Simulation summary

ordered Ru<sub>2</sub>Si<sub>0.75</sub>Ge<sub>0.25</sub> in Pm, no. 6 was studied in PET-OMat-S (machine-learned potential), where its isotropic aggregate V<sub>S</sub> equals 3.143 km/s and its θ<sub>D</sub> from the mean sound velocity equals 441.1 K.
MgZnHg<sub>2</sub>SeTe<sub>3</sub> in Pmm2, no. 25 was studied in GAM, where its isotropic aggregate V<sub>S</sub> equals 1.573 km/s and its θ<sub>D</sub> from the mean sound velocity equals 160.8 K.
LaY<sub>3</sub>Ru<sub>4</sub>Pb<sub>4</sub>Si<sub>4</sub> in Cm, no. 8 was studied in PET-OMat-S (machine-learned potential), where its isotropic aggregate V<sub>S</sub> equals 2.051 km/s and its θ<sub>D</sub> from the mean sound velocity equals 245.5 K.
Within MACE-MPA-0 (machine-learned potential), La2Pt2NiPd7 in C2/m is found to have an isotropic aggregate V<sub>S</sub> of 2.119 km/s and a θ<sub>D</sub> from the mean sound velocity of 266.9 K.
Within DFT-PBEsol, Mg<sub>2</sub>GeSiO<sub>6</sub> in P2<sub>1</sub>/c, no. 14 is found to have an isotropic aggregate V<sub>S</sub> of 5.456 km/s and a θ<sub>D</sub> from the mean sound velocity of 875.1 K.
Ag<sub>2</sub>Sn<sub>3</sub>SiAs<sub>6</sub> in P1, no. 1 was studied in PET-MAD-S 1.6 (machine-learned potential), where its isotropic aggregate V<sub>S</sub> equals 1.967 km/s and its θ<sub>D</sub> from the mean sound velocity equals 220.4 K.
Within PET-OMat-S (machine-learned potential), RuNi<sub>2</sub>Pt<sub>2</sub>Pd in I-4m2, no. 119 is found to have an isotropic aggregate V<sub>S</sub> of 2.462 km/s and a θ<sub>D</sub> from the mean sound velocity of 343.0 K.
Li<sub>2</sub>Si<sub>3</sub>GeAs<sub>6</sub> in P1, no. 1 was studied in PET-MAD-S 1.6 (machine-learned potential), where its isotropic aggregate V<sub>S</sub> equals 2.683 km/s and its θ<sub>D</sub> from the mean sound velocity equals 317.3 K.
Within DFT (r2SCAN), Nb<sub>2</sub>VRu<sub>6</sub>Zn<sub>3</sub> in Immm, no. 71 is found to have an isotropic aggregate V<sub>S</sub> of 2.959 km/s and a θ<sub>D</sub> from the mean sound velocity of 409.3 K.
Within PET-OMat-S (machine-learned potential), Cd4Au4InSn3 in P-43m is found to have an isotropic aggregate V<sub>S</sub> of 1.069 km/s and a θ<sub>D</sub> from the mean sound velocity of 124.9 K.
VMoNi<sub>12</sub>InGa in I4mm, no. 107 was studied in PET-OMat-S (machine-learned potential), where its isotropic aggregate V<sub>S</sub> equals 3.050 km/s and its θ<sub>D</sub> from the mean sound velocity equals 445.3 K.
Within MACE-MPA-0 (machine-learned potential), Ta<sub>2</sub>AgPd<sub>3</sub>Cu<sub>2</sub> in I4/mmm, no. 139 is found to have an isotropic aggregate V<sub>S</sub> of 2.054 km/s and a θ<sub>D</sub> from the mean sound velocity of 276.1 K.
Sr<sub>2</sub>In<sub>3</sub>GaO<sub>8</sub> in R-3m, no. 166 was studied in DFT-PBEsol, where its isotropic aggregate V<sub>S</sub> equals 2.289 km/s and its θ<sub>D</sub> from the mean sound velocity equals 316.6 K.
Within MACE-MPA-0 (machine-learned potential), ordered Ta<sub>0.75</sub>Nb<sub>0.25</sub>P<sub>2</sub> in P1, no. 1 is found to have an isotropic aggregate V<sub>S</sub> of 3.135 km/s and a θ<sub>D</sub> from the mean sound velocity of 413.4 K.
Mg<sub>2</sub>ZnCoF<sub>8</sub> in P-1, no. 2 was studied in MACE-MPA-0 (machine-learned potential), where its isotropic aggregate V<sub>S</sub> equals 3.439 km/s and its θ<sub>D</sub> from the mean sound velocity equals 501.0 K.
LaPrLi2In10 in I4/mmm was studied in MACE-MPA-0 (machine-learned potential), where its isotropic aggregate V<sub>S</sub> equals 1.874 km/s and its θ<sub>D</sub> from the mean sound velocity equals 210.4 K.
Within PET-OMAD-S (machine-learned potential), Ta2WPt in Ama2 is found to have an isotropic aggregate V<sub>S</sub> of 2.197 km/s and a θ<sub>D</sub> from the mean sound velocity of 288.9 K.
CaMgC<sub>3</sub> in Pmn2<sub>1</sub>, no. 31 was studied in DFT-PBEsol, where its isotropic aggregate V<sub>S</sub> equals 3.428 km/s and its θ<sub>D</sub> from the mean sound velocity equals 471.3 K.
Pb2CdS3 in Immm was studied in DFT-PBEsol, where its isotropic aggregate V<sub>S</sub> equals 1.949 km/s and its θ<sub>D</sub> from the mean sound velocity equals 226.1 K.
Ti<sub>3</sub>RhCo<sub>5</sub>Ir<sub>3</sub> in P2/m, no. 10 was studied in DFT-PBEsol, where its isotropic aggregate V<sub>S</sub> equals 3.350 km/s and its θ<sub>D</sub> from the mean sound velocity equals 480.2 K.
Li<sub>2</sub>MgZrSe<sub>2</sub>S<sub>2</sub> in P2/m, no. 10 was studied in DFT (r2SCAN), where its isotropic aggregate V<sub>S</sub> equals 2.990 km/s and its θ<sub>D</sub> from the mean sound velocity equals 367.0 K.
Zr<sub>2</sub>TiMoZn<sub>2</sub> in Cmmm, no. 65 was studied in DFT (r2SCAN), where its isotropic aggregate V<sub>S</sub> equals 2.612 km/s and its θ<sub>D</sub> from the mean sound velocity equals 335.8 K.
Ge<sub>6</sub>Si<sub>5</sub>C in Cm, no. 8 was studied in PET-OMat-S (machine-learned potential), where its isotropic aggregate V<sub>S</sub> equals 3.630 km/s and its θ<sub>D</sub> from the mean sound velocity equals 439.4 K.
Within DFT-PBEsol, KRbMnF<sub>5</sub> in Pmmm, no. 47 is found to have an isotropic aggregate V<sub>S</sub> of 1.558 km/s and a θ<sub>D</sub> from the mean sound velocity of 199.5 K.
Within PET-OMat-S (machine-learned potential), Sr<sub>3</sub>CaMgIn<sub>3</sub> in R3m, no. 160 is found to have an isotropic aggregate V<sub>S</sub> of 1.758 km/s and a θ<sub>D</sub> from the mean sound velocity of 181.9 K.
Zn4STe2Se in Pm was studied in Stillinger-Weber (force field), where its isotropic aggregate V<sub>S</sub> equals 2.486 km/s and its θ<sub>D</sub> from the mean sound velocity equals 284.0 K.
HfZrO in P2/m, no. 10 was studied in DFT-PBEsol, where its isotropic aggregate V<sub>S</sub> equals 3.235 km/s and its θ<sub>D</sub> from the mean sound velocity equals 431.2 K.
Within SevenNet-l3i5 (machine-learned potential), Ca<sub>2</sub>TaNb<sub>3</sub>Ru<sub>6</sub> in I4mm, no. 107 is found to have an isotropic aggregate V<sub>S</sub> of 2.153 km/s and a θ<sub>D</sub> from the mean sound velocity of 278.4 K.
Within HSEsol, HfZn<sub>3</sub>AlGa<sub>2</sub> in C2/m, no. 12 is found to have an isotropic aggregate V<sub>S</sub> of 2.794 km/s and a θ<sub>D</sub> from the mean sound velocity of 354.4 K.
ZrNb<sub>2</sub>Co<sub>4</sub>Ge<sub>4</sub> in Immm, no. 71 was studied in SevenNet-0 (machine-learned potential), where its isotropic aggregate V<sub>S</sub> equals 2.270 km/s and its θ<sub>D</sub> from the mean sound velocity equals 312.9 K.
K<sub>4</sub>AuCuAsP in Cm, no. 8 was studied in DFT (r2SCAN), where its isotropic aggregate V<sub>S</sub> equals 1.794 km/s and its θ<sub>D</sub> from the mean sound velocity equals 197.0 K.
MgZnGeSi<sub>2</sub>O<sub>8</sub> in Cm, no. 8 was studied in SevenNet-l3i5 (machine-learned potential), where its isotropic aggregate V<sub>S</sub> equals 3.776 km/s and its θ<sub>D</sub> from the mean sound velocity equals 559.7 K.